Task: estimate the r²SCAN+rVV10 result for a free-standing ZrO2 slab (parent phase: monoclinic P21/c, orientation: (-101), cation layers: 10) (clean surface) (remark: this method missed its lab check).
Answer: deviation of the cation interplanar spacing d_1,2 from its bulk value (planes indexed from the surface, averaged over the two film surfaces) -12.4 %, deviation of the cation interplanar spacing d_2,3 from its bulk value (planes indexed from the surface, averaged over the two film surfaces) -6.0 %, deviation of the cation interplanar spacing d_3,4 from its bulk value (planes indexed from the surface, averaged over the two film surfaces) 1.6 %, deviation of the cation interplanar spacing d_4,5 from its bulk value (planes indexed from the surface, averaged over the two film surfaces) -1.7 % and deviation of the cation interplanar spacing d_5,6 from its bulk value (planes indexed from the surface, averaged over the two film surfaces) -0.8 %